Simulation summary

| Compound | Space group | System | Theory | Remark | Result |
|---|---|---|---|---|---|
| rearranged form of bare C54-TiSi2(001), after adsorbing 3.8 Br per nm² | - | reaction HBr(g) → Br(surface) + 1/2 H2(g), 1.57 nm² cell | rev-vdW-DF2//r²SCAN+rVV10 | not checked against measurements; a rebuilt layer, which a real surface needn't reach | mean reaction energy between zero coverage and this coverage -1.92 eV |
| Si0.5Ge0.5(100) with Si–OH and Ge–H on every dimer, alternating sides along the dimer row | - | Si atom (in SiH3; bonded to 3 H, and to O of the surface) of the adsorbed product of the step O-H* + SiH3(NiPr2) → O-SiH3* + HNiPr2, at a coverage of 0.82/nm² | r²SCAN ΔSCF on r²SCAN+rVV10 geometries | not checked against measurements; one random arrangement of the alloy; the product may have lower forms | Si 2p3/2 BE shift from the gas-phase SiH3(NiPr2) value for Si with bonds to 3 H and N -0.45 eV; initial-state part of the Si 2p3/2 binding-energy shift relative to Si bonded to 3 H and N in gas-phase SiH3(NiPr2) 0.77 eV; Si 2p3/2 CLS final-state contribution (ref. Si bonded to 3 H and N, gaseous SiH3(NiPr2)) -1.22 eV |
| clean zb ZnS(110) slab | - | etch step *ZnBr + HBr(g) → *ZnBr-Br + H (on 1 S), where Br is shared with Zn (HBr splitting its H-Br bond; once the site has reacted with 1 HBr), surface area of 1.22 nm² per cell | rev-vdW-DF2//r²SCAN+rVV10 | not checked against measurements; a higher saddle may lie on the way; the saddle covers only a later part of the step; the saddle covers only part of the step | E_a,rev 0.19 eV |
| gas-phase protolysis TaH2Cp2I + HI → TaHCp2I2 + H2 | - | - | r²SCAN-D4//ωB97X-D3(BJ) | the same calculation in ωB97M-V missed its lab check on activation energies | 298 K activation enthalpy for the singlet channel measured from the separated-reactant asymptote 22.9 kJ/mol |
| pristine (-111) facet of m-ZrO2 | - | F atom (bonded to Zr of the surface) of reacted SiMe3F (split into C3H9Si (on O) and F (on Zr)), at a coverage of 0.75/nm² | r²SCAN ΔSCF on r²SCAN+rVV10 geometries | not checked against measurements; other products may be lower | core-level F 1s binding-energy shift (relative to F bonded to Si in gaseous SiMe3F) -2.86 eV; initial-state part of the F 1s shift (relative to F bonded to Si in gaseous SiMe3F) -0.48 eV; final-state (screening) part of the F 1s shift (relative to F bonded to Si in gaseous SiMe3F) -2.38 eV |
| dissociation of adsorbed Ru(dmpd)2 into adsorbed Ru(CH3C(CH)CHC(CH2)CH3)(dmpd) and adsorbed H on Ru(0001) carrying 7.5 preadsorbed CO per nm² | - | 1.59 nm² cell, dmpd: 2,4-dimethylpentadienyl | rev-vdW-DF2 | this method missed its lab check on clean surfaces' barriers; any barrier to entering the layer is left out | saddle-point energy with respect to the gaseous reactant -0.85 eV |
| reaction Co(CH2CHCH2)(CO)3(g) + 4 SiH3Cl(g) → CoSi2(s) + 2 SiCl2(g) + 3/2 C2H2(g) + 3 CO(g) + 7 H2(g) | - | - | rev-vdW-DF2 | this method missed its lab check, putting depositions too far uphill | reaction energy from total electronic energies 6.79 eV; ΔG at 200 °C with each gas at 1 bar 0.83 eV; ΔG at 300 °C with each gas at 1 bar -0.25 eV; ΔG at 400 °C with each gas at 1 bar -1.33 eV |
| single Al adatom at an A-type step on Al(111) with 50% W in the edge row, at every other site | - | - | transition-state theory on r²SCAN+rVV10 with PBEsol's prefactor | this method missed its lab check on barriers; the search for paths was incomplete; the adatom is metastable, as it's lower once it enters or rearranges the surface; probably depends on the cell's size; the slab's magnetism may be an artefact; the added element's arrangement is assumed; only a scale, as the barrier is under 3 kT | jump rate per path over the step edge to the lower terrace at 25 °C 3.3e+12 s⁻¹; jump rate per path over the step edge to the lower terrace at 100 °C 3.3e+12 s⁻¹; jump rate per path over the step edge to the lower terrace at 250 °C 3.3e+12 s⁻¹; jump rate per path over the step edge to the lower terrace at 400 °C 3.3e+12 s⁻¹ |
| otherwise clean, siloxane-terminated (0001) surface of α-quartz SiO2 at an adsorbed HF coverage of 4.9 nm⁻² | - | surface area of 1.44 nm² per cell | RPBE//r²SCAN+rVV10 | a rebuilt layer, which a real surface needn't reach | modification-induced vacuum level shift, measured against the potential deep inside the slab 0.01 eV |
| clean strained Si(001)-(2×1), ε_∥ = +3.0% | - | neutral Al atom on Si's site, A = 2.51 nm² per surface cell | rev-vdW-DF2//r²SCAN+rVV10 | r2SCAN+rVV10 missed its lab check; a bare dimer is flat rather than buckled in some state; a structure isn't fully relaxed; on this stretched face a flat dimer may be lower; the reference has a trapped carrier, so it depends on that one's depth | ΔE_seg (L9 → L1, surface layer), <0 favourable -1.16 eV; segregation energy from layer 9 to layer 3 (between dimer rows), negative if favorable -0.54 eV; E_seg(9→4), inter-row site, negative = favourable -0.32 eV |
| stepped Rh(211) with one Rh atom at a depth of 0.7 Å replaced by Ir | - | - | BEEF-vdW on rescaled rev-vdW-DF2 geometries | the same calculation in rev-vdW-DF2 missed its lab check on pure metals | E_sub (Ir replacing Rh, solid Ir and Rh as references) 0.06 eV; segregation energy relative to the equivalent site 4.5 Å below the surface (negative if this site is favored) 0.11 eV |
| heavily doped ZnSe (F-43m) with 3.12% substitution of Zn by Na ([Na] = 6.9×10²⁰ cm⁻³) | - | non-SOC calculation, ordered array of neutral impurities, host at its undoped r2SCAN lattice constants | r²SCAN | not checked against measurements | free-hole count per dopant 1 |
| lone scandium adatom on suspended monolayer 1H-WSe2 with one oxygen dopant replacing an Se atom of the upper face | - | at the saddle point for penetration through the sheet | r²SCAN+rVV10 | - | deformation energy of the sheet 6.52 eV |
| the aqueous cleavage of the Mo-O bond of MoO2(OH)-OMoO2OH (a cluster model of MoO3) by acid hydrolysis with H3O⁺ | - | 1 further explicit water, etchant at 1 mol/L, hydrolysis | ωB97M-V/SMD//B3LYP-D4 | this method missed its lab check; includes the metal's uptake of water; the metal may hold too few waters; with so few waters the separated reactants lie too high, so the etchant seems too reactive; forms with a further bridge, which can be much lower, were left out | electronic energy of the pre-reaction complex with respect to the separated reactants -59.4 kJ/mol; electronic energy of the transition state relative to the separated reactants (Mo-O breaks and H transfer) -1.2 kJ/mol; ΔE_el(separated reactants → product complex) -10.6 kJ/mol |
| reaction of 1,3-cyclohexadiene (chd*) to cyclo[CH2CHCHCHCHCH]* + H* on F-covered Mo(110) with 10.7 F per nm² | - | 1.12 nm² cell, chd: 1,3-cyclohexadiene | harmonic transition-state theory on RPBE//rev-vdW-DF2 | the layer has a lower arrangement that the search missed; the layer rearranges into a higher form than its reference, and a lower one may exist; any barrier to entering the layer is left out; may be too fast, as any rise to the separated fragments isn't counted | base-10 logarithm of the reaction probability per incident gas molecule at 300 °C, if not blocked by the layer -5.9 |
| wurtzite BeO | P63mc | F on O's site next to interstitial H, charge -2, Cs symmetry, local vibrational mode: the 2nd highest of 3 | r²SCAN | - | Δω_harm (H→D at the defect) -538.7 cm^-1; ratio of harmonic wavenumbers before and after replacing the H atom in the defect with deuterium 1.382 |
| ordered In0.25Al0.75As | P-43m | K replacing In, chemically ordered alloy | r²SCAN with HSE06 band edges + a polaron self-interaction correction | may be too deep; a charge may not be stable | (−1/−2) charge transition level above the VBM 1.30 eV; (−1/−2) charge transition level below the CBM 0.85 eV |
| hydrogen-passivated germanium (001) surface with 2×1 periodicity | - | reaction SiH3CH3(g) + H* → SiH2CH3* + H2(g) (exchange with a surface group; the two bonds swap partners) at a surface Ge atom, A = 2.56 nm² per surface cell | transition-state theory on rev-vdW-DF2//r²SCAN+rVV10 | not checked against measurements | decadic logarithm of the rate per available site in 1/s, from the gas phase over the barrier, at 1 Torr and 300 °C -14.4; decadic logarithm of the rate per available site in 1/s, from the gas phase over the barrier, at 1 Torr and 400 °C -11.8; decadic logarithm of the rate per available site in 1/s, from the gas phase over the barrier, at 1 Torr and 500 °C -9.9; log₁₀ of the first-order rate constant for reaction from the adsorbed state, in s⁻¹, at 300 °C -5.7; log₁₀ of the first-order rate constant for reaction from the adsorbed state, in s⁻¹, at 400 °C -3.0; log₁₀ of the first-order rate constant for reaction from the adsorbed state, in s⁻¹, at 500 °C -0.9 |
| zirconium grain-boundary diffusion along the CSL Σ5 (210)[001] symmetric tilt boundary in face-centred cubic copper | - | - | GGA-PBEsol | the same calculation in r2SCAN missed its lab check | E_seg relative to the most stable bulk Cu site (negative = bound) -1.50 eV |
| beta-gallium(III) oxide | - | complex of Mg replacing Ga and In replacing Ga, charge -1, on the Ga site with 6 O at 1.94 to 2.07 Å, atom: In with 6 O at 2.09 to 2.21 Å, part of the defect | r²SCAN ΔSCF | such values missed their lab check, which had only other elements | ΔE_B(In 3d) relative to In_Ga (q = 0) -0.44 eV; initial-state term of ΔE_B(In 3d) (reference: In on the Ga site, defect charge 0) -0.44 eV; final-state component of the In 3d CLS (vs. In_Ga with q = 0) 0.00 eV |
| adsorption system of ClF3 on hydroxylated In2O3(111) (bixbyite), 3.4 bridging OH nm^-2 | - | undissociated, 0.56 molecules/nm² | r²SCAN+rVV10 | partly dissociated, with a bond stretched by over 18%; at best metastable, as a reacted form is lower in r2SCAN+rVV10 | min. d(F–In), adsorbate F to surface In 2.12 Å; min. d(Cl–O), adsorbate Cl to surface O 1.87 Å; shortest hydrogen bond donated by surface O-H groups, H···F distance 1.94 Å; largest change in Cl-F bond length on adsorption 0.447 Å |
| [Cd(C4H5O6)(H2O)6]⁺ in aqueous solution | - | capped trigonal prismatic, singlet, ligand bound by 1 carboxyl O, protonated at alcohol O ×2 and carboxyl O; ligand, in any protonation state: L-tartrate | ωB97M-V/SMD//B3LYP-D4 with no outer waters | - | Cd–ligand Wiberg bond order (carboxyl O donor) 0.12; smallest WBI between Cd and a coordinated water molecule 0.08; Cd–H₂O Wiberg bond order (highest value) 0.10 |
| oxidative addition reaction Rh(Me-amd)(CO)2(g) + SiH2Cl2(g) → RhH(Me-amd)(SiHCl2)(CO)2(g) | - | Me-amd: N,N'-dimethylacetamidinate | PBE0-D3(BJ)//ωB97X-D3(BJ) | the same calculation in ωB97M-V missed its lab check on transition metals' reaction enthalpies | H(products) − H(reactants) at 298 K -36.4 kJ/mol |
| acid dissociation [TeF(OH)3(H2O)] ⇌ [TeOF(OH)2]⁻ + H2O + H⁺ in aqueous solution | - | - | ωB97M-V/SMD//B3LYP-D4 with 12 explicit outer waters | this method missed its lab check; the method's mean absolute error on like measurements is 1.6 log units; a species may have a lower form | negative base-10 logarithm of the acid dissociation constant at 25 °C 3.5; standard reaction Gibbs energy at 25 °C 20.0 kJ/mol |